Computed values

## CuBaSbSe3 (P21/m, No. 11)
MACE-MPA-0 (machine-learned potential) results
remark: without LO-TO splitting
highest-frequency Γ mode without LO–TO splitting: 174 cm⁻¹